DFT results

| formula | symmetry | case | functional | result |
|---|---|---|---|---|
| Pt$_5$Cu$_4$ | I4/mmm, no. 139 | - | r²SCAN+rVV10+SOC | density of states within about 0.2 eV of the Fermi level 0.850 states/eV per atom |
| MoCuAl$_4$ | I4/mmm, no. 139 | fixed TiCuAl$_4$ cell | OFR2 | density of states within about 0.2 eV of the Fermi level 0.157 states/eV per atom |
| Hf$_2$NbN$_2$ | R3m, no. 160 | - | DFT-PBEsol | density of states within about 0.2 eV of the Fermi level 0.443 states/eV per atom; Drude plasma energy (mean over directions) 2.774 eV; Drude plasma energy (in the basal plane) 2.836 eV; Drude plasma energy (along c) 2.647 eV; resistivity times mean free path, ρλ (mean over directions) 20.10 10⁻¹⁶ Ω m²; resistivity times mean free path, ρλ (in the basal plane) 19.55 10⁻¹⁶ Ω m² |
| Hf$_4$N | Pm$\bar{3}$m, no. 221 | -2.25% [001] uniaxial strain | HSE03 | density of states within about 0.2 eV of the Fermi level 0.820 states/eV per atom; energy relative to the unstrained cell 5.423 meV/atom; uniaxial stress, positive in tension -4.277 GPa |
| V2MoPd | P4/nmm | - | DFT-PBEsol | density of states within about 0.2 eV of the Fermi level 0.747 states/eV per atom; shear modulus (Hill average) 52.19 GPa; Young's modulus (Hill average) 145.0 GPa; elastic constant C11 334.9 GPa; elastic constant C12 170.1 GPa; elastic constant C13 165.4 GPa |
| ScRhZnAu | Pmmm, no. 47 | - | hybrid DFT (HSE06) | density of states within about 0.2 eV of the Fermi level 0.366 states/eV per atom; mean Fermi velocity 6.172 10⁵ m/s |
| TaRh2Al | I4/mmm | - | WC | density of states within about 0.2 eV of the Fermi level 0.465 states/eV per atom; mean Fermi velocity 3.625 10⁵ m/s |
| In2Ga2P3Sb | R3m | - | DFT-PBEsol | density of states within about 0.2 eV of the Fermi level 0.031 states/eV per atom; shear modulus (Hill average) 34.07 GPa; Young's modulus (Hill average) 87.00 GPa; elastic constant C11 114.5 GPa; elastic constant C12 42.98 GPa; elastic constant C13 35.13 GPa |
| Zr$_2$Al | I4/mcm, no. 140 | - | HISS | density of states within about 0.2 eV of the Fermi level 0.756 states/eV per atom |
| WRu$_2$Ni | P4/mmm, no. 123 | -2% [001] uniaxial strain | r²SCAN-L | density of states within about 0.2 eV of the Fermi level 0.595 states/eV per atom; mean Fermi velocity 4.539 10⁵ m/s; energy relative to the unstrained cell 3.825 meV/atom; uniaxial stress, positive in tension -4.325 GPa |
| SrNi$_2$As$_2$ | I4/mmm, no. 139 | biaxial ε$_∥$ = +1.5%, (100) plane | OFR2 | density of states within about 0.2 eV of the Fermi level 0.637 states/eV per atom; energy relative to the unstrained cell 2.878 meV/atom; mean in-plane stress, positive in tension 2.072 GPa |
| Pt$_5$InGa | P4/mmm, no. 123 | - | WC | density of states within about 0.2 eV of the Fermi level 0.708 states/eV per atom |